We ran LAK on r2SCAN geometries on an O atom (bonded to 3 In; to 3 In and 1 Zn without the defect; 2.48 Å from the defect) at an O vacancy (charge +2; the missing O was bonded to 2 In and 1 Zn; nearest metals In at 2.2 Å, Zn at 2.3 Å, In at 2.4 Å, Ga at 3.2 Å and In at 3.5 Å) in amorphous InGaZnO4 of low density (4.75 g/cm³) (remark: such values missed their lab check; a learned potential made the glass; includes a lasting rearrangement of the glass) and found that its C_Q(¹⁷O) is 3.57 MHz.
When the reaction O-[C3H9Si]* + MoCl5 → O-MoCl4* + [C3H9Si]Cl at a full inhibitor layer of (dimethylamino)trimethylsilane (bound by SiMe3(NMe2) + H* → SiC3H9* + C2H7N; 2.8 per nm²) on Cu2O(100) with 5.6 bridging OH per nm² (a model of copper's native oxide) (1.43 nm² cell) is calculated with HSE06-D3(BJ)//r2SCAN+rVV10 (remark: not checked against measurements; an unconfirmed saddle; its electronic state is in doubt), the TS energy relative to separated reactants is 1.94 eV.
When self-diffusion in pure bulk copper is calculated with rev-vdW-DF2 (remark: the same calculation in r2SCAN missed its lab check), the Q = E_f + Em (E_f = 0 if no defect must form) is 1.84 eV.
We ran optB88-vdW//rev-vdW-DF2 on Mo(CH₃C(CH₂)(CH₃)N)(ads) on Mo(110) (remark: the same calculation in rev-vdW-DF2 missed its lab check) and found that its E_f (vs. Mo(s), CH₄(g), NH₃(g), H₂(g)) is 2.34 eV.